Simulation summary

monoclinic Ni4CaSrF12 (C2/m), +2% biaxial strain in the (001) plane, other dimensions held
functional: PBEsol
net spin moment: 0.44 μB/atom

Co4NiPt4Cu (Cm), at 4.5 GPa
functional: r2SCAN
net spin moment: 0.99 μB/atom

tetragonal AlCoIrMn (P4_222)
functional: r2SCAN
net spin moment: 1.13 μB/atom

trigonal V3TaTi2C4 (P-3m1), at 12 GPa
functional: r2SCAN
net spin moment: 0.23 μB/atom

monoclinic Cu5Ni2Ru (C2/m)
functional: MGGAC
net spin moment: 0.36 μB/atom

cubic Ru2MnSb (Fm-3m)
functional: optB86b-vdW+SOC
net spin moment: 1.00 μB/atom

tetragonal In2CoSc3 (P4/mmm), at 15 GPa
functional: PBEsol
net spin moment: 0.00 μB/atom

tetragonal PbCuDy (P4/nmm)
functional: PBEsol
net spin moment: 1.61 μB/atom

Heusler Fe2MnSi
functional: r2SCAN
net spin moment: 0.75 μB/atom
measured: saturation moment per atom = 0.6 μB (L2_1, 5 K, bulk, prepared at 900 C)

tetragonal AmOCl (P4/nmm)
functional: PBEsol+SOC
net spin moment: 1.89 μB/atom

tetragonal ZnPt2Co (P4mm)
functional: LDA
net spin moment: 0.44 μB/atom

tetragonal Co2LaGeSb (P4/nmm), on the lattice of LaAg2GeSb
functional: r2SCAN
net spin moment: 0.79 μB/atom

trigonal RhNiCsCl6 (P-31m), +4.5% shear strain between [11-20] and [1-100]
functional: BEEF-vdW
net spin moment: 0.19 μB/atom

Co3Ge (Cmcm), spins alternating (001) planes
functional: PBEsol
net spin moment: 0.00 μB/atom

rhombohedral AmRbO2F2 (R-3m), +0.75% biaxial strain in the (11-20) plane
functional: HSE12s
net spin moment: 0.67 μB/atom

CuPbF6 (P-3)
functional: PBEsol
remark: doubtful
net spin moment: 0.05 μB/atom